First-principles data

CdHg2MgS4 (I-42m) by r²SCAN+rVV10 -> modulus of rigidity 15 GPa, E-modulus 42 GPa
V2O5 (Pmmn) by HSE06 -> heat of formation -2.35 eV per atom; vs experiment: formation enthalpy = -373 kcal/mol (298 K)
CdBi2S4 (C2/m) by r²SCAN+rVV10 -> modulus of rigidity 18 GPa, E-modulus 47 GPa
CdPt4BaB2 (I-42m) by PBEsol -> atomic volume 20.1 Å3/atom
Gd3AlO6 (Cmc21) by r2SCAN -> ρ 7.24 g/cm^3, energy relative to competing phases 12 meV per atom, crystal binding energy relative to isolated atoms 6.91 eV per atom
RhMg2Si (P6_3/mmc) by r2SCAN -> heat of formation -0.59 eV per atom
TlScSiSeS3 (P21) by HSE06 -> calculated minimum direct band gap 3.05 eV, calculated Eg (with SOC) 2.80 eV
In2S (P6_3/mmc), (0001) slab by r2SCAN -> surface energy σ 0.14 J m-2
Cu2Sr8Li3Si4I2Cl3 (R-3m) by r²SCAN+rVV10 -> calculated band gap Eg 0.25 eV
Ba3GeI2 (C2/m), (001) slab by r2SCAN -> E_vac − E_VBM 3.44 eV
Ta2SrO6 (P-31m), (0001) slab, against: SiC by HSE06, as a correction to r²SCAN -> HSE06 depth of the valence band maximum below the vacuum level 5.94 eV, EA (HSE06) -0.16 eV
KSr2Nb3Os8Sn5 (P4/mmm) by r2SCAN -> calculated band gap Eg 0.00 eV
Cu3SbTe4 (P-43m) by r2SCAN -> net spin moment 0.00 μB/atom
FeZr3Ru2Te3 (Imm2) by r²SCAN+rVV10 -> heat of formation -0.70 eV per atom
PdBaSi (P-6m2) by r²SCAN+rVV10 -> atomic volume 25.6 Å3/atom
Ta2TiLiN4 (P-3m1), (0001) slab, another cut by r2SCAN -> surface energy σ 1.27 J m-2